Computed values

the aqueous cleavage of the Si-O bond of Si(OH)3-OH by NH2OH (by its O) (3 further explicit waters, etchant at 1 mol/L, associative path) was studied in ωB97M-V/C-PCM//B3LYP-D4 (remark: this method missed its lab check; the change with temperature is unreliable), where its log10 of the Eyring rate constant per bond (s⁻¹) at 80 °C and 1 M etchant equals -0.3.
hexafluoroacetylacetone (enol) adsorbed on hydroxylated bixbyite Y2O3(111), with 3.1 bridging OH per nm² (coverage 0.52 per nm², intact) was studied in r2SCAN+rVV10 (remark: not checked against measurements; at best metastable, as a reacted form is lower in r2SCAN+rVV10), where its adsorption energy, negative when adsorption is favourable equals -2.65 eV.
Within RPBE//rev-vdW-DF2, MoBr4 on Mo/N-terminated β-Mo2N(001) (remark: the same calculation in rev-vdW-DF2 missed its lab check on binding energies) is found to have an adsorption free energy in the harmonic approximation at 200 °C and 10 Pa of -2.43 eV, an adsorption free energy in the harmonic approximation at 300 °C and 10 Pa of -2.13 eV and an adsorption free energy in the harmonic approximation at 400 °C and 10 Pa of -1.83 eV.
Within CCSD(T)//ωB97X-D3(BJ), e + LuI → Lu+ + I- + e (ion-pair production, gas phase) (remark: not checked against measurements) is found to have a reaction threshold energy from thermochemistry at 0 K of 6.28 eV.